Simulation summary

| Compound | Symmetry | Method | Calculated band-gap energy [eV] |
|---|---|---|---|
| Nb3NiO8 | Cm | rev-vdW-DF2+U | 0.00 |